{"formula": "H_i near the interfaces of the ZrO₂/SiO₂/Si(001) stack", "case": "0.7 Å into the amorphous SiO2 from interface 1, the upper (001) face of Si against SiO2, bonded to 2 Si at charge +1, bonded to 1 Zr at charge -1", "xc": "HSE06", "remark": "one site in one model; a metastable level; its rebonding leaves an atom further out short of a bond; its depth differs with its charge; this method missed its lab check", "Fermi energy relative to the Si VBM at which charge states +1 and 0 are equally stable [eV]": 0.78, "energy from the +1/0 defect level up to the conduction band minimum of silicon [eV]": 0.34, "E_t − E_v (+1/0), a-SiO₂ [eV]": 4.70, "energy from the +1/0 transition level up to the amorphous SiO₂ CBM [eV]": 2.78, "E_t − E_v (+1/0), a-ZrO₂ [eV]": 3.87, "energy from the +1/0 transition level up to the amorphous ZrO₂ CBM [eV]": 1.19}
{"formula": "regular near-interface Si-Si bond in SiO₂/Si(001) after F addition (model 2)", "case": "1.9 Å from interface 1 on the Si side", "xc": "r²SCAN", "remark": "one site in one model; a metastable level in HSE06; the same calculation in HSE06 missed its lab check", "Fermi energy relative to the Si VBM at which charge states +1 and 0 are equally stable [eV]": 0.70}
{"formula": "an N vacancy near the interface of Si3N4 on Si(111)", "case": "5.4 Å into the amorphous Si3N4 from interface 1, at a site bonded to 3 Si", "xc": "HISS", "remark": "one site in one model; the defect moves or rebonds away from this site; the same calculation in HSE06 missed its lab check", "Fermi energy relative to the Si VBM at which charge states +1 and -1 are equally stable [eV]": 0.80}
{"formula": "P on Si's site with added H near the interface of HfO2/SiO2 on Si(001)", "case": "7.2 Å into the Si from interface 1, the upper (001) face of Si against SiO2", "xc": "HISS", "remark": "one site in one model; the passivant doesn't stay bonded at the defect; the same calculation in HSE06 missed its lab check", "Fermi energy relative to the Si VBM at which charge states +2 and 0 are equally stable [eV]": 0.51}
{"formula": "H_i near the interfaces of the Hf₀.₅Zr₀.₅O₂/SiO₂/Si(001) stack", "case": "3.1 Å into the amorphous Hf0.5Zr0.5O2 from interface 2, the first interface of SiO2 with Hf0.5Zr0.5O2, bonded to 1 O at charge +1, bonded to 2 Hf + 1 Zr at charge -1", "xc": "HISS", "remark": "one site in one model; the same calculation in HSE06 missed its lab check", "Fermi energy relative to the Si VBM at which charge states +1 and -1 are equally stable [eV]": 1.38}
{"formula": "near-interfacial V_O (S added) in HfO₂/Si(001)", "case": "0.3 Å inside the amorphous HfO₂ layer from interface 1, the top (001) Si face", "xc": "HISS", "remark": "one site in one model; includes a wider rearrangement of the stack; the same calculation in HSE06 missed its lab check", "Fermi energy relative to the Si VBM at which charge states +2 and 0 are equally stable [eV]": 0.83}
{"formula": "Si4O5N2 on Si(001)", "case": "Si dangling bond (backed by three Si, a model of the Pb1 centre) with added S near the interface, 1.1 Å into the Si from interface 2", "xc": "TASK", "remark": "one site in one model; a lower structure may be missing; the passivant also bonds to other atoms; the same calculation in HSE06 missed its lab check", "Fermi energy relative to the Si VBM at which charge states +1 and 0 are equally stable [eV]": 0.33, "Fermi energy relative to the Si VBM at which charge states 0 and -1 are equally stable [eV]": 0.71}
{"formula": "H_i close to the Si(001)–Al₂O₃ boundary", "case": "0.1 Å into the Si from interface 1, the upper (001) face of Si against Al2O3, bonded to 1 O at charge +1, bonded to 1 Si at charge -1", "xc": "TASK", "remark": "one site in one model; the same calculation in HSE06 missed its lab check", "Fermi energy relative to the Si VBM at which charge states +1 and 0 are equally stable [eV]": 0.23, "Fermi energy relative to the Si VBM at which charge states 0 and -1 are equally stable [eV]": 0.45}